Simulation summary

According to HSE06, AgCuZnSiSe4 in I-4 (+1% biaxial strain in the (100) plane) has a volume per atom of 23.1 Å³ per atom.